DFT results

transition-state theory on optB88-vdW//r2SCAN+rVV10 gives SiCl4 adsorbed on model SiOCH: methylated a-SiO2, 2.8 Si-CH3 nm⁻², 1.4 OH nm⁻² (1.45 nm² cell, gas at 10 Pa) (remark: not checked against measurements; one patch of a glass that a learned potential made; the slab may have a lower form) a log10 of the fractional coverage of physisorbed or chemisorbed intact molecules in equilibrium with the gas at 250 °C, not counting reactions of -6.5. transition-state theory on rev-vdW-DF2//r2SCAN+rVV10 predicts that bis(ethylcyclopentadienyl)ruthenium adsorbed on a full inhibitor layer of 3-hexyne (bound by hexyne → C6H9* + ½ H2; 3.2 per nm²) on Ru (0001), bare (1.57 nm² cell, gas at 10 Pa) (remark: not checked against measurements; with estimated vibrations) has a log10 of the fractional coverage of physisorbed or chemisorbed intact molecules in equilibrium with the gas at 250 °C, not counting reactions of -8.8. transition-state theory on HSE06-D3(BJ)//r2SCAN+rVV10 predicts that (ethylcyclopentadienyl)(pyrrolyl)ruthenium adsorbed on a full inhibitor layer of acetic acid (bound by AcOH + NH2* → C2H3O2* + NH3; 4.3 per nm²) on a-Si3N4 with 4.3 NH2/nm² and 4.3 NH/nm² (1.16 nm² cell, gas at 10 Pa) (remark: not checked against measurements; one patch of a glass that a learned potential made; the slab has a lower form; with estimated vibrations) has a log10 of the fractional coverage of physisorbed or chemisorbed intact molecules in equilibrium with the gas at 250 °C, not counting reactions of -6.2. transition-state theory on rev-vdW-DF2//r2SCAN+rVV10 gives Hf(NO3)4 adsorbed on a full inhibitor layer of bis(dimethylamino)dimethylsilane (bound by SiMe2(NMe2)2 → SiC4H12N* + C2H6N*; 1.3 per nm²) on W (110), bare (1.48 nm² cell, gas at 10 Pa) (remark: not checked against measurements; the adsorbed precursor is ionized, so this holds only at about one per cell; with estimated vibrations) a log10 of the fractional coverage of physisorbed or chemisorbed intact molecules in equilibrium with the gas at 250 °C, not counting reactions of -6.2.